DFT results

The (201) surface plane of cubic CoSi (cobalt silicide) in P2_13 (outer planes as cut: Si/Si/Si/Co at depths of 0.0/0.4/0.6/0.8 Å) was studied in RPBE//rev-vdW-DF2 (remark: not checked against measurements), where its E_surf (at mid-range chemical potentials) equals 1.81 J m-2.
Within r2SCAN on HSE06 geometries, the vacancy–Al complex (V(Zn)–Al(Zn)) in wurtzite ZnO in P6_3mc (charge +1, spin 1, about Cs symmetry, nucleus: Al with 4 O at 1.73 to 1.81 Å, part of the defect, 4.8 Å from the atom with the most spin) (remark: the isotropic part lacks core polarization) is found to have a ²⁷Al isotropic hyperfine coupling constant of -0.39 MHz and a ²⁷Al anisotropic hyperfine constant b (A∥ = a + 2b) of 0.10 MHz.
Within HSE06, diffusion of Si-site Sb via Si vacancies in diamond cubic Si in Fd-3m (path: the lowest for long-range travel, charge -1) (remark: a rival form or path lies close; the same calculation in r2SCAN missed its lab check) is found to have a ΔP_min, lowest principal value of the transition-state elastic dipole tensor less the orientational average of the ground-state one (P > 0 for expansion) of -10.5 eV, an intermediate principal value of the saddle-point elastic dipole tensor relative to the orientation-averaged ground state (positive = expansive) of 2.6 eV and a largest principal value of the saddle-point elastic dipole tensor relative to the orientationally averaged ground-state dipole tensor (positive for lattice expansion) of 2.6 eV.
An O atom (bonded to 2 In and 1 Ga; 3.76 Å from the defect) at an O vacancy (charge 0; the missing O was bonded to 2 In and 2 Zn; nearest metals In at 1.7 Å, Zn at 1.8 Å, In at 2.4 Å, Ga at 3.0 Å and Zn at 3.5 Å) in a-InGaZnO4 was studied in LAK on r2SCAN geometries (remark: such values missed their lab check; a learned potential made the glass; includes a lasting rearrangement of the glass), where its NQCC C_Q for ¹⁷O equals 4.53 MHz.